DFT results

Si2H6 on SiCl-covered, Si-terminated CoSi2(111) (SiCl coverage 5.4 nm⁻²), A = 1.12 nm²; optB88-vdW//rev-vdW-DF2 (remark: the same calculation in rev-vdW-DF2 missed its lab check on clean surfaces); adsorption energy (negative if bound) -0.63 eV; change in adsorption energy from the clean surface (positive if weaker) -0.20 eV
CH2NH on a tetragonal MoSi2(110) surface terminated by both Mo and Si atoms; optB88-vdW//rev-vdW-DF2 (remark: the same calculation in rev-vdW-DF2 missed its lab check); adsorption energy (negative if bound) -2.09 eV; formation energy (against CH4(g), NH3(g) and H2(g)) 0.26 eV
MgCp2 adsorbed on bare α-quartz SiO2(0001), closed by siloxane bridges, coverage 0.70 per nm², intact; RPBE-D3//r2SCAN+rVV10 (remark: not checked against measurements); adsorption energy (negative if bound) -0.48 eV
adsorbed cyclo-C(CH2CH3)CH2CH2CH2CH2CH on the (0001) surface of ruthenium; RPBE//rev-vdW-DF2 (remark: the same calculation in rev-vdW-DF2 missed its lab check); adsorption energy (negative if bound) 0.44 eV; formation energy (against CH4(g) and H2(g)) 7.94 eV
BH3/Mo(110); rev-vdW-DF2 (remark: this method missed its lab check); adsorption energy (negative if bound) -2.97 eV
adsorbed acacH on Cu(111), Hacac: acetylacetone (enol); rev-vdW-DF2 (remark: this method missed its lab check); adsorption energy (negative if bound) -0.58 eV; formation energy (against CH4(g), H2O(g) and H2(g)) 4.72 eV
CF3 on unpassivated, bare Co(0001), molecularly adsorbed at 1.19 per nm²; rev-vdW-DF2 (remark: the same calculation in r2SCAN+rVV10 missed its lab check); adsorption energy (negative if bound) -1.97 eV
SiHF3/Rh(211); r2SCAN+rVV10//rev-vdW-DF2 (remark: the same calculation in rev-vdW-DF2 missed its lab check; some starts fell apart, so it may be short-lived; the slab's lower magnetic state isn't used); adsorption energy (negative if bound) -0.37 eV; formation energy (against HF(g), SiH4(g) and H2(g)) -4.53 eV